Task: estimate the r2SCAN molecular dynamics result for the recoil ejection of WH from the surface of initially clean W(110) with 10.6 H atoms added per nm² (kick along the outward normal to the group WH as a whole with ligands that it shared with its neighbours, which has 10 W-W, 2 W-H and 2 H-W bonds to the surface and whose W lies 1.06 Å below the highest atom, 0.85 nm² cell at 0 K, one trajectory after a recoil of 11.46 eV, the departing fragment being the kicked atoms with any ligands that hung on them, less any that have broken away).
Answer: m_sph of the departing fragment at t = 16.19 fs 0.00 μB, m_sph of the departing fragment at t = 31.59 fs 1.42 μB, m_sph of the departing fragment at t = 50.38 fs 2.19 μB, m_sph of the departing fragment at t = 70.54 fs 2.48 μB, m_sph of the departing fragment at t = 96.57 fs 3.83 μB and m_sph of the departing fragment at t = 129.9 fs 4.19 μB

Q: What does r2SCAN molecular dynamics give for the recoil ejection of HfCl from the surface of rearranged form of bare monoclinic HfO2(001), then modified (added HCl: 5.7 per nm²) (kick along the outward normal to the group HfCl as a whole, which has 5 Hf-O and 1 Hf-Cl bonds to the surface and whose Hf lies 2.21 Å below the highest atom, 1.06 nm² cell at 0 K, one trajectory after a recoil of 15.44 eV, the departing fragment being the kicked atoms with any ligands that hung on them, less any that have broken away) (remark: may be off, as the trajectory didn't conserve energy well)?
A: The m_sph of the departing fragment at t = 14.8 fs is 0.00 μB, the m_sph of the departing fragment at t = 29.8 fs is 0.00 μB, the m_sph of the departing fragment at t = 46.3 fs is 0.00 μB, the m_sph of the departing fragment at t = 65.8 fs is 0.00 μB, the m_sph of the departing fragment at t = 89.49 fs is 0.00 μB and the m_sph of the departing fragment at t = 117.97 fs is 0.00 μB.

Task: estimate the r2SCAN molecular dynamics result for the recoil ejection of Si(OH)2 from the surface of amorphous SiO2 with 2.1 OSiMe3 and 2.1 OH per nm² (kick along the outward normal to the group Si(OH)2 as a whole, which has 2 Si-O bonds to the surface and whose Si lies 4.83 Å below the highest atom, 1.45 nm² cell at 0 K, one trajectory after a recoil of 17.43 eV, the departing fragment being the kicked atoms with any ligands that hung on them, less any that have broken away) (remark: may be off, as the trajectory didn't conserve energy well; a learned potential made the glass).
Answer: m_sph of the departing fragment at t = 7.37 fs 0.00 μB, m_sph of the departing fragment at t = 14.98 fs 0.00 μB, m_sph of the departing fragment at t = 24.79 fs 0.00 μB, m_sph of the departing fragment at t = 35.83 fs 0.00 μB, m_sph of the departing fragment at t = 49.29 fs 0.00 μB and m_sph of the departing fragment at t = 65.87 fs 0.00 μB

Task: estimate the r2SCAN molecular dynamics result for the recoil ejection of SiI from the surface of Si(111), with one H on each top Si atom, then modified (H replaced by I: 2.6 per nm²) (kick along the outward normal to the group SiI as a whole, which has 3 Si-Si bonds to the surface and whose Si lies 2.48 Å below the highest atom, 1.15 nm² cell at 0 K, one trajectory after a recoil of 29.13 eV, the departing fragment being the kicked atoms with any ligands that hung on them, less any that have broken away).
Answer: m_sph of the departing fragment at t = 8.78 fs 0.00 μB, m_sph of the departing fragment at t = 17.82 fs 0.00 μB, m_sph of the departing fragment at t = 27 fs 0.21 μB, m_sph of the departing fragment at t = 36.32 fs 0.26 μB, m_sph of the departing fragment at t = 45.8 fs 0.16 μB and m_sph of the departing fragment at t = 55.47 fs 0.16 μB

Q: What does r2SCAN molecular dynamics give for the recoil ejection of ZnCl from the surface of HCl-modified (5.2 nm⁻²) reconstructed a-InGaZnO₄ surface with OH (kick along the outward normal to the group ZnCl as a whole, which has 1 Zn-O and 2 Zn-Cl bonds to the surface and whose Zn lies 1.47 Å below the highest atom, 1.16 nm² cell at 0 K, one trajectory after a recoil of 4.243 eV, the departing fragment being the kicked atoms with any ligands that hung on them, less any that have broken away) (remark: a learned potential made the glass)?
A: The m_sph of the departing fragment at t = 19.3 fs is 0.00 μB, the m_sph of the departing fragment at t = 40.3 fs is 0.00 μB, the m_sph of the departing fragment at t = 65.8 fs is 0.00 μB, the m_sph of the departing fragment at t = 106.3 fs is 0.00 μB, the m_sph of the departing fragment at t = 154.3 fs is 0.00 μB and the m_sph of the departing fragment at t = 223.3 fs is 0.00 μB.